According to WC, a (100)-oriented film of MoTaGe2Si2 (thickness ≈ 8 Å, indices referred to the ordered cell, C substituted for the outermost Ge) has a density of states within about 0.2 eV of the Fermi level of 0.520 states/eV per atom.

According to r2SCAN+D3(BJ), the (110) facet of tiemannite (HgSe) (6.6 Å thick layer) (remark: doubtful: it includes the strain energy of another functional's geometry) has a surface energy of 0.33 J/m².

At the DFT-PBE level, V_Bi⁰ in hexagonal Ti4GaC2Bi in No. 187 (32 atoms per supercell, pure elements as reference) (remark: doubtful) shows a formation energy of -0.72 eV.

According to DFT-PBEsol, the (001) facet of anatase HfO2 in No. 141 (7.8 Å thick layer) has a surface energy of 1.36 J/m².